Simulation summary

Within HISS, a V_O–NH complex near the o-HfO2(100)/a-SiO2 interface (0.7 Å from interface 1, on the orthorhombic HfO2 side) (remark: one site in one model; shallow levels aren't counted; the passivant doesn't stay bonded at the defect; includes a wider rearrangement of the stack; a more oxidized form may be more stable; its depth differs with its charge) is found to have a stable charge with the Fermi level at the VBM of orthorhombic HfO2 of 6 e and a stable charge with the Fermi level at the CBM of orthorhombic HfO2 of 0.00 e.